compound  space group  system  theory  result
Y4Rh3Pd  P4/mmm  Rh_{Pd}⁰, supercell size: 32 atoms  r2SCAN  N(E) within ~0.4 eV of EF 0.482 states/eV per atom
Zr2TiNb3N6  P3m1  -  optB86b-vdW  N(E) within ~0.4 eV of EF 0.362 states/eV per atom
D03 Cu3Al  -  -  MS-B86bl  N(E) within ~0.4 eV of EF 0.270 states/eV per atom
Hf2As  I4/mmm  -  PBEsol  N(E) within ~0.4 eV of EF 0.543 states/eV per atom
Pd5Au4Ag2  P-1  Cu_{Ag}, 1-in-6 replacement  PBEsol  N(E) within ~0.4 eV of EF 0.708 states/eV per atom
VFe2Sn2Pb  Cmmm  -  PBEsol  N(E) within ~0.4 eV of EF 0.865 states/eV per atom; spin polarization near EF 10.69 %; largest local spin magnetic moment μ_spin 1.904 Bohr magnetons; mixing energy relative to VFe2Sn3 and VFe2Pb3 in the Cmmm structure -13.96 meV/atom
Ca2Cu4Si3P  P4mm  -  PBEsol  N(E) within ~0.4 eV of EF 0.263 states/eV per atom
NbB2  P-3m1  Ge_{Nb}, 1-in-18 replacement  PBEsol  N(E) within ~0.4 eV of EF 0.321 states/eV per atom